Q: What does r2SCAN+D3(BJ) give for Al4AsP3 in No. 215?
A: The effective mass of electrons is 0.30 m_0.

Task: estimate the r2SCAN0 result for TaNbO5 in No. 26.
Answer: calculated maximum gap around the Fermi energy 4.270 eV and calculated HOMO-LUMO gap 4.270 eV

Q: What does PBEsol give for Ru2Co5Ge2Si2 in No. 156?
A: The a-axis lattice constant is 3.941 Å, the unit cell dimension c is 10.14 Å, the crystallographic density D_x is 8.496 g/cm3, the mean nearest-neighbour distance is 2.313 Å and the average bond length from Co to its 11 closest atoms is 2.540 Å.

Task: estimate the PBE+D3(BJ) result for a 2D slab of 1T-SnSe2 (2L).
Answer: mean nearest-neighbour distance 2.730 Å, thickness d from the bottommost to the topmost atom 9.196 Å and mean interlayer spacing ⟨d⟩ 6.000 Å

Q: What does PBE0 give for a 2D slab of SnSSe in No. 10 (2L)?
A: The electron affinity is 4.83 eV.

Task: estimate the PBE result for S on the N site in Ti4C3N in No. 166 (1 out of 4).
Answer: DOS near E_F (about ±0.4 eV) 0.236 states/eV per atom

Q: What does PBEsol give for a neutral native F interstitial in K2GeF6 in No. 147 (vs. pure elements, 27 atoms/cell)?
A: The E_form is 1.11 eV.

Task: estimate the rev-vdW-DF2 result for Hf2S2SeTe in No. 6.
Answer: DOS near E_F (about ±0.2 eV) 0.130 states/eV per atom